DFT results

With optB88-vdW, we obtain for CdZn2S2Se (space group I-4m2) (+2% uniaxial strain along [100], other dimensions held) an energy relative to the unstrained cell of 2.829 meV/atom and a uniaxial stress, positive in tension of 1.895 GPa.

With DFT-r2SCAN, we obtain for zirconium tin platinum selenide (ZrSn₂PtSe₈) (space group C2/m, #12) (shear strain of +4.5% between the [001] and [010] directions) an energy relative to the unstrained cell of 2.628 meV/atom and a shear stress of 0.713 GPa.

With PET-OMat-S (machine-learned potential), we obtain for ordered Sn₀.₇₅Si₀.₂₅O₂ (space group R-3, #148) (ε_biax = -1.5% in the (10-10) plane) an energy relative to the unstrained cell of 6.414 meV/atom and a mean in-plane stress, positive in tension of -6.734 GPa.

Calculations on FeB2 (space group P6/mmm) (+2.4% uniaxial strain along [0001], other dimensions held) with DFT-PBEsol (remark: doubtful) yield an energy relative to the unstrained cell of 4.455 meV/atom.

With GFN1-xTB (tight binding), we obtain for ordered Si₀.₅Ge₀.₅ (space group I-4m2, #119) (ε_[110] = +1%, uniaxial) an energy relative to the unstrained cell of 0.581 meV/atom and a uniaxial stress, positive in tension of 0.822 GPa.

Calculations on beta′-AuZn (ε_biax = -2.4% in the (001) plane) with DFT-PBEsol (remark: doubtful) yield an energy relative to the unstrained cell of 3.645 meV/atom.

With PET-OMat-S (machine-learned potential), we obtain for ordered Hf₀.₅Zr₀.₅O₂ (space group I4₁/a, #88) (shear strain of +3% between the [110] and [001] directions) an energy relative to the unstrained cell of 0.437 meV/atom and a shear stress of 0.405 GPa.

With DFT-r2SCAN, we obtain for Ge1 O6 Si2 (space group C2, #5) (ε_biax = +2.4% in the (001) plane) an energy relative to the unstrained cell of 2.947 meV/atom and a mean in-plane stress, positive in tension of 1.893 GPa.

Calculations on hafnium platinum sulfide (HfPtS₄) (space group P2/m, #10) (ε_biax = -1% in the (100) plane) with PBE+D3(BJ) yield an energy relative to the unstrained cell of 2.004 meV/atom and a mean in-plane stress, positive in tension of -1.511 GPa.

Calculations on HfNb3WC5 (space group R3m) (+1% biaxial strain in the (0001) plane) with MACE-MPA-0 (machine-learned potential) yield an energy relative to the unstrained cell of 3.588 meV/atom and a mean in-plane stress, positive in tension of 4.996 GPa.

Calculations on ordered Sn₀.₅₆₂₅Si₀.₄₃₇₅ (space group Cmm2, #35) (ε_biax = +0.8% in the (001) plane) with DFT-PBEsol yield an energy relative to the unstrained cell of 0.922 meV/atom and a mean in-plane stress, positive in tension of 0.744 GPa.

With DFT (LDA), we obtain for In2GaAsSb2 (space group Pmn21) (-1.2% uniaxial strain along [100]) an energy relative to the unstrained cell of 0.987 meV/atom and a uniaxial stress, positive in tension of -0.903 GPa.

Calculations on Al3 As2 P1 (space group I-4m2, #119) (ε_[100] = +0.75%, uniaxial) with GFN1-xTB (tight binding) yield an energy relative to the unstrained cell of 0.327 meV/atom and a uniaxial stress, positive in tension of 0.637 GPa.

With PET-OMat-S (machine-learned potential), we obtain for HfTi3Si4 (space group Pm) (-3% uniaxial strain along [100]) an energy relative to the unstrained cell of 12.43 meV/atom and a uniaxial stress, positive in tension of -8.605 GPa.

Calculations on ordered Ge₀.₃₇₅Si₀.₆₂₅ (space group P3m1, #156) (ε_biax = -3% in the (0001) plane) with MACE-MPA-0 (machine-learned potential) yield an energy relative to the unstrained cell of 24.24 meV/atom and a mean in-plane stress, positive in tension of -6.223 GPa.

Calculations on Pb2 S1 Se2 Sn2 Te1 (space group P4/mmm, #123) (ε_biax = -0.75% in the (100) plane) with r2SCAN+rVV10 yield an energy relative to the unstrained cell of 1.023 meV/atom and a mean in-plane stress, positive in tension of -0.772 GPa.

With bond-order (force field), we obtain for zinc-blende gallium monoarsenide (space group F-43m, #216) (ε_biax = +1.5% in the (110) plane) an energy relative to the unstrained cell of 4.651 meV/atom and a mean in-plane stress, positive in tension of 2.158 GPa.

Calculations on TiTaMo6 (space group P4/mmm) (+2% uniaxial strain along [100]) with SevenNet-l3i5 (machine-learned potential) yield an energy relative to the unstrained cell of 2.492 meV/atom and a uniaxial stress, positive in tension of 2.450 GPa.

Calculations on karrooite (magnesium dititanate) (ε_biax = +1% in the (001) plane) with GFN1-xTB (tight binding) yield an energy relative to the unstrained cell of 1.659 meV/atom and a mean in-plane stress, positive in tension of 2.631 GPa.

With PET-OMAD-S+D3(BJ) (machine-learned potential), we obtain for ordered Sr₀.₇₅Ca₀.₂₅Se (space group Cmmm, #65) (ε_biax = -1.6% in the (001) plane) an energy relative to the unstrained cell of 4.432 meV/atom and a mean in-plane stress, positive in tension of -1.657 GPa.

Calculations on GaAlP2 (space group Pmn21) (+3% biaxial strain in the (001) plane, other dimensions held) with DFT-PBE yield an energy relative to the unstrained cell of 20.12 meV/atom and a mean in-plane stress, positive in tension of 4.845 GPa.

Calculations on ordered Sn₀.₁₂₅Si₀.₈₇₅ (space group Pm, #6) (ε_biax = +1% in the (001) plane) with DFT-PBEsol yield an energy relative to the unstrained cell of 2.162 meV/atom and a mean in-plane stress, positive in tension of 1.716 GPa.

With PET-OMAD-S (machine-learned potential), we obtain for Ga4 S2 Se1 Te1 (space group Fmm2, #42) (ε_[001] = -1%, uniaxial) an energy relative to the unstrained cell of 0.111 meV/atom and a uniaxial stress, positive in tension of -0.209 GPa.

Calculations on cubic disilver oxide (ε_biax = +0.8% in the (110) plane) with MACE-MPA-0+D3(BJ) (machine-learned potential) yield an energy relative to the unstrained cell of -0.009 meV/atom and a mean in-plane stress, positive in tension of -0.010 GPa.